Computed values

r²SCAN predicts that an O atom (bonded to 2 In and 1 Zn; 3.31 Å from the defect) at an O vacancy (charge 0; the missing O was bonded to 1 Ga and 2 Zn; nearest metals Ga at 1.4 Å, Zn at 1.6 Å, Zn at 2.4 Å, Zn at 3.2 Å and In at 3.5 Å) in amorphous InGaZnO4 with a low mass density of 5.24 g cm⁻³ (remark: such values missed their lab check; a learned potential made the glass) has an oxygen-17 quadrupolar coupling C_Q of 5.58 MHz and an EFG asymmetry parameter η of 0.56.
r²SCAN gives an O atom (bonded to 3 In and 1 Zn at 2.06 to 2.48 Å) in a-InGaZnO (In:Ga:Zn = 4:1:1) (defect-free, melt-quenched sample 4) (remark: such values missed their lab check; a learned potential made the glass) an oxygen-17 quadrupolar coupling C_Q of 4.12 MHz and an EFG asymmetry parameter η of 0.38.
LAK on r2SCAN geometries gives an O atom (bonded to 1 In, 1 Ga and 1 Zn; 2.95 Å from the defect) at an O vacancy (charge +2; the missing O was bonded to 2 Ga and 1 Zn; nearest metals Ga at 1.7 Å, Zn at 1.9 Å, Ga at 1.9 Å, Zn at 3.3 Å and In at 3.3 Å) in a-InGaZnO (In:Ga:Zn = 1:1:2) (remark: such values missed their lab check; a learned potential made the glass; the structure isn't a minimum in HSE06; includes a lasting rearrangement of the glass) an oxygen-17 quadrupolar coupling C_Q of 5.00 MHz.
r²SCAN gives an O atom (bonded to 2 In and 2 Zn; 3.62 Å from the defect) at an O vacancy (charge 0; the missing O was bonded to 4 In; nearest metals In at 1.8 Å, In at 2.0 Å, In at 2.8 Å, In at 2.8 Å and In at 3.7 Å) in amorphous InZnO_x (In/Zn = 5/1) (remark: such values missed their lab check; a learned potential made the glass; the structure isn't a minimum in HSE06; it may ionize in a larger cell; includes a lasting rearrangement of the glass) an oxygen-17 quadrupolar coupling C_Q of -3.54 MHz and an EFG asymmetry parameter η of 0.77.
LAK on r2SCAN geometries predicts that an O atom (bonded to 2 In and 2 Zn; 3.98 Å from the defect) at an O vacancy holding two H (charge +2; as one H on metal and a hydroxyl; the missing O was bonded to 4 In; nearest metals In at 2.1 Å, In at 2.2 Å, In at 2.7 Å, In at 3.1 Å and In at 3.5 Å) in amorphous InZnO_x (In/Zn = 2/1) (remark: such values missed their lab check; a learned potential made the glass) has an oxygen-17 quadrupolar coupling C_Q of -3.22 MHz.
LAK on r2SCAN geometries gives an O atom (bonded to 2 In and 1 Ga; 3.59 Å from the defect) at an O vacancy holding one H (charge -1; as H on metal; the missing O was bonded to 3 In; nearest metals Ga at 1.6 Å, In at 2.1 Å, In at 2.1 Å, In at 2.2 Å and In at 3.9 Å) in a-InGaZnO (In:Ga:Zn = 10:1:1) (remark: such values missed their lab check; a learned potential made the glass; it may ionize in a larger cell; metals trap two of the electrons, and in HSE06 such forms are almost never as stable as charge +1) an oxygen-17 quadrupolar coupling C_Q of 4.08 MHz.
HSE06 on r2SCAN geometries predicts that an O atom (bonded to 1 In, 2 Ga and 1 Zn; to 2 In, 1 Ga and 1 Zn without the defect; 3.31 Å from the defect) at interstitial H (charge -1; as a hydroxyl; nearest metals Zn at 2.4 Å, Ga at 2.5 Å, In at 2.7 Å, In at 2.7 Å and In at 2.7 Å) in a-InGaZnO (In:Ga:Zn = 2:1:3) (remark: such values missed their lab check; a learned potential made the glass; metals trap two of the electrons, and in HSE06 such forms are almost never as stable as charge +1; includes a lasting rearrangement of the glass) has an oxygen-17 quadrupolar coupling C_Q of 4.25 MHz.
HSE06 on r2SCAN geometries predicts that an O atom (bonded to 3 In and 1 Ga; 2.61 Å from the defect) at an O vacancy holding two H (charge +2; as one H on metal and a hydroxyl; the missing O was bonded to 4 In; nearest metals In at 2.1 Å, In at 2.3 Å, In at 2.6 Å, In at 2.6 Å and In at 3.3 Å) in a-InGaZnO (In:Ga:Zn = 4:2:3) (remark: such values missed their lab check; a learned potential made the glass) has an oxygen-17 quadrupolar coupling C_Q of -1.74 MHz.
r²SCAN predicts that an O atom (bonded to 2 Ga and 1 Zn; 3.06 Å from the defect) at an O vacancy holding one H (charge -1; as H on metal; the missing O was bonded to 3 Ga; nearest metals Ga at 1.5 Å, Ga at 1.7 Å, Ga at 1.9 Å, Ga at 3.3 Å and Ga at 3.5 Å) in amorphous GaZnO_x (Ga/Zn = 5/1) (remark: such values missed their lab check; a learned potential made the glass; metals trap two of the electrons, and in HSE06 such forms are almost never as stable as charge +1) has an oxygen-17 quadrupolar coupling C_Q of 5.18 MHz and an EFG asymmetry parameter η of 0.32.
r²SCAN gives an O atom (bonded to 2 In, 1 Ga and 1 Zn; 3.61 Å from the defect) at an O vacancy holding one H (charge -1; as H on metal; the missing O was bonded to 2 In and 1 Ga; nearest metals Ga at 1.6 Å, In at 1.9 Å, In at 2.3 Å, In at 3.2 Å and Zn at 3.3 Å) in a-InGaZnO (In:Ga:Zn = 1:2:1) (remark: such values missed their lab check; a learned potential made the glass; metals trap two of the electrons, and in HSE06 such forms are almost never as stable as charge +1) an oxygen-17 quadrupolar coupling C_Q of 1.54 MHz and an EFG asymmetry parameter η of 0.84.
r²SCAN gives an O atom (bonded to 3 Ga at 1.83 to 1.94 Å) in amorphous Ga2O3 (a-Ga2O3) (defect-free, melt-quenched sample 3) (remark: such values missed their lab check; a learned potential made the glass) an oxygen-17 quadrupolar coupling C_Q of 6.33 MHz and an EFG asymmetry parameter η of 0.23.
HSE06 on r2SCAN geometries gives an O atom (bonded to 3 In and 1 Zn at 1.93 to 2.30 Å) in a-InGaZnO (In:Ga:Zn = 3:2:1) (defect-free, melt-quenched sample 1) (remark: such values missed their lab check; a learned potential made the glass; the sign means little, as η is near 1) an oxygen-17 quadrupolar coupling C_Q of -2.18 MHz.
r²SCAN gives an O atom (bonded to 1 In, 1 Ga and 2 Zn at 2.01 to 2.21 Å) in a-InGaZnO (In:Ga:Zn = 1:3:2) (defect-free, melt-quenched sample 4) (remark: such values missed their lab check; a learned potential made the glass) an oxygen-17 quadrupolar coupling C_Q of -2.42 MHz and an EFG asymmetry parameter η of 0.70.
r²SCAN gives an O atom (bonded to 1 In and 3 Zn at 2.01 to 2.11 Å) in amorphous In-Ga-Zn oxide (In:Ga:Zn = 3:1:2) (defect-free, quenched sample 6) (remark: such values missed their lab check; a learned potential made the glass) an oxygen-17 quadrupolar coupling C_Q of -2.00 MHz and an EFG asymmetry parameter η of 0.66.
r²SCAN gives an O atom (bonded to 4 In at 2.14 to 2.55 Å) in a-InGaZnO (In:Ga:Zn = 2:1:1) (defect-free, melt-quenched sample 4) (remark: such values missed their lab check; a learned potential made the glass) an oxygen-17 quadrupolar coupling C_Q of 2.76 MHz and an EFG asymmetry parameter η of 0.72.
r²SCAN gives an O atom (bonded to 1 In, 2 Ga and 1 Zn at 1.86 to 2.25 Å) in a-InGaZnO (In:Ga:Zn = 2:3:1) (defect-free, melt-quenched sample 1) (remark: such values missed their lab check; a learned potential made the glass) an oxygen-17 quadrupolar coupling C_Q of -1.94 MHz and an EFG asymmetry parameter η of 0.50.
r²SCAN gives an O atom (bonded to 2 In and 1 Ga; 3.00 Å from the defect) at interstitial H (charge -1; as H on metal; nearest metals Ga at 1.7 Å, In at 2.0 Å, Ga at 2.7 Å, In at 3.3 Å and In at 3.3 Å) in amorphous InGaO_x (In/Ga = 1/1) (remark: such values missed their lab check; a learned potential made the glass; usually not the lowest form at this charge) an oxygen-17 quadrupolar coupling C_Q of 3.27 MHz and an EFG asymmetry parameter η of 0.10.
LAK on r2SCAN geometries gives an O atom (bonded to 1 In and 2 Ga; 2.95 Å from the defect) at interstitial H (charge -1; as a hydroxyl; nearest metals Ga at 2.5 Å, Ga at 2.5 Å, Ga at 2.7 Å, Ga at 3.0 Å and Ga at 3.1 Å) in amorphous In-Ga oxide (In:Ga = 1:5) (remark: such values missed their lab check; a learned potential made the glass; metals trap two of the electrons, and in HSE06 such forms are almost never as stable as charge +1; includes a lasting rearrangement of the glass) an oxygen-17 quadrupolar coupling C_Q of 4.60 MHz.
r2SCAN with semicore states gives an O atom (bonded to 2 Ga and 1 Zn at 1.82 to 1.97 Å) in a-InGaZnO (In:Ga:Zn = 1:4:1) (defect-free, melt-quenched sample 2) (remark: such values missed their lab check; a learned potential made the glass) an oxygen-17 quadrupolar coupling C_Q of 4.97 MHz.
LAK on r2SCAN geometries gives an O atom (bonded to 1 In and 2 Ga; 3.00 Å from the defect) at an O vacancy holding one H (charge -1; as H on metal; the missing O was bonded to 1 Ga and 2 Zn; nearest metals Ga at 1.5 Å, Zn at 1.7 Å, Zn at 1.8 Å, Zn at 2.7 Å and Ga at 3.3 Å) in a-InGaZnO (In:Ga:Zn = 1:3:6) (remark: such values missed their lab check; a learned potential made the glass; metals trap two of the electrons, and in HSE06 such forms are almost never as stable as charge +1) an oxygen-17 quadrupolar coupling C_Q of 4.62 MHz.
r²SCAN predicts that an O atom (bonded to 1 In and 3 Zn; 2.98 Å from the defect) at an O vacancy holding two H (charge 0; as two H on metals; the missing O was bonded to 1 Ga and 2 Zn; nearest metals Zn at 1.8 Å, Zn at 1.9 Å, Ga at 2.4 Å, Zn at 3.3 Å and Ga at 3.3 Å) in amorphous In-Ga-Zn oxide (In:Ga:Zn = 1:1:4) (remark: such values missed their lab check; a learned potential made the glass) has an oxygen-17 quadrupolar coupling C_Q of 2.00 MHz and an EFG asymmetry parameter η of 0.06.
HSE06 on r2SCAN geometries gives an O atom (bonded to 1 In and 3 Zn; to 1 In and 2 Zn without the defect; 3.13 Å from the defect) at an O vacancy holding one H (charge -1; as H on metal; the missing O was bonded to 4 Zn; nearest metals Zn at 1.3 Å, Zn at 1.7 Å, Zn at 1.7 Å, Zn at 2.8 Å and In at 3.3 Å) in amorphous In-Zn oxide (In:Zn = 1:3) (remark: such values missed their lab check; a learned potential made the glass; it may ionize in a larger cell; metals trap two of the electrons, and in HSE06 such forms are almost never as stable as charge +1; includes a lasting rearrangement of the glass) an oxygen-17 quadrupolar coupling C_Q of 2.26 MHz.
LAK on r2SCAN geometries predicts that an O atom (bonded to 2 Ga and 2 Zn; 2.71 Å from the defect) at an O vacancy holding one H (charge +1; as H on metal; the missing O was bonded to 2 Ga and 1 Zn; nearest metals Zn at 1.9 Å, Ga at 2.1 Å, Ga at 2.2 Å, Ga at 3.2 Å and Zn at 3.2 Å) in amorphous Ga-Zn oxide (Ga:Zn = 1:1) (remark: such values missed their lab check; a learned potential made the glass) has an oxygen-17 quadrupolar coupling C_Q of -2.21 MHz.
r²SCAN gives an O atom (bonded to 3 In and 1 Zn; 2.90 Å from the defect) at an O vacancy (charge +2; the missing O was bonded to 3 In and 1 Zn; nearest metals In at 2.1 Å, Zn at 2.1 Å, In at 2.3 Å, In at 2.7 Å and In at 3.3 Å) in a-InGaZnO (In:Ga:Zn = 2:1:2) (remark: such values missed their lab check; a learned potential made the glass) an oxygen-17 quadrupolar coupling C_Q of -3.93 MHz and an EFG asymmetry parameter η of 0.82.